First-principles data

niobium(IV) fluoride (NbF4) in I4/mmm, uniaxial strain ε = -1% along [100]; r2SCAN+rVV10; length of lattice vector c 7.796 angstrom; density 4.387 g/cm3; average nearest-neighbor distance ⟨d_NN⟩ 1.937 angstrom; shortest bond length from F to its first coordination sphere 1.878 angstrom; longest F bond length in the first coordination shell 2.036 angstrom; average strain perpendicular to the loading direction 0.057 %; vs measured: unstrained NbF4 (SnF4 type, I4/mmm): c = 8.162 Å; unstrained NbF4 (tetragonal, I4/mmm): density 4.01 g/cm³ (298 K)
Pb3Sn2S3Se2 in R3m; r²SCAN (remark: doubtful: the cell's symmetry or starting geometry may have kept it from a lower structure); length of lattice vector c 51.89 angstrom; average nearest-neighbor distance ⟨d_NN⟩ 2.967 angstrom; shortest bond length from Se to its first coordination sphere 3.004 angstrom; longest Se bond length in the first coordination shell 3.072 angstrom
AlB2-type titanium diboride, uniaxial strain ε = -2.25% along [11-20]; r²SCAN; length of lattice vector c 3.237 angstrom; density 4.594 g/cm3; average nearest-neighbor distance ⟨d_NN⟩ 1.933 angstrom; shortest bond length from Ti to its first coordination sphere 2.359 angstrom; longest Ti bond length in the first coordination shell 2.385 angstrom; average strain perpendicular to the loading direction 0.322 %; vs measured: unstrained TiB2 (AlB2 type, P6/mmm): a = 3.029, c = 3.229 Å; unstrained TiB2 (hexagonal, P6/mmm): density 4520 kg/m³
Ti3Pt4 in I4/mmm, +1.6% uniaxial strain along [100]; r²SCAN; length of lattice vector c 19.87 angstrom; density 13.74 g/cm3; average nearest-neighbor distance ⟨d_NN⟩ 2.632 angstrom; shortest bond length from Ti to its first coordination sphere 2.582 angstrom; longest Ti bond length in the first coordination shell 3.399 angstrom; average strain perpendicular to the loading direction -0.666 %